Computed values

crystal; system; functional; remark; ⁷¹Ga quadrupolar coupling constant C_Q [MHz]
InGaZnO4 (amorphous); "Ga atom (bonded to 5 O; 3.93 Å from the defect) at an O vacancy (charge +2; the missing O was bonded to 3 In and 1 Ga; nearest metals Ga at 2.2 Å, In at 2.2 Å, In at 2.3 Å, In at 2.6 Å and Ga at 3.4 Å)"; LAK on r²SCAN geometries; "such values missed their lab check; a learned potential made the glass"; 8.0